| Compound | Symmetry | System | Method | Remark | Result |
|---|---|---|---|---|---|
| C substituting for Si at the coincidence interface of C54 TiSi2(001) with two sheets of graphene | - | most stable site, one solute atom per 0.59 nm², matched at 1:4 surface cells, rotated by 0.1°, graphene strained by -2.8% and -3.4%, with a the shortest axis and c the longest | r2SCAN+rVV10 | an idealized interface, with no sites tried inside the graphene | shortest C-Si distance from the solute 1.86 Å; shortest C-Ti distance from the solute 2.05 Å; Bader charge of the C solute -1.96 e; Voronoi volume of the C solute 15.2 Å³ |
| rutile tin dioxide | P42/mnm, No. 136 | Cr-for-Sn substitution, energetically preferred configuration in each charge state | DD-r2SCAN | the spin is unsure; the supercell may bias an open shell's anisotropy; not checked against measurements | slope of the formation energy with tensile biaxial strain in the (001) plane (charge +1, Fermi level at the valence band top) 152 meV/%; slope of the formation energy with tensile strain under uniaxial stress along [100] (charge +1, Fermi level at the valence band top) 30 meV/% |
| bilayer of H-WSeTe (Se-W-Te from the bottom) in AbA CaC stacking | - | stacking order: bottom → top, anions: uppercase | optB86b-vdW | not checked against measurements | calculated band gap 0.8 eV |
| Si(100) 2×1 with both atoms of every dimer bearing one I | - | etch step (*Si)2(*SiI)SiI → the surface without it + SiI2(g) (SiI2 leaving, with its neighbour's I), periodic surface cell, 1.18 nm² in area | r2SCAN+rVV10 | this method missed its lab check on barriers; a ligand bridges two atoms, which the equation doesn't show; for the first to leave a perfect terrace; includes the strain of a crowded layer; the saddle may be that of another motion | overall barrier (largest rise from any state to a later one, desorption included) 5.13 eV |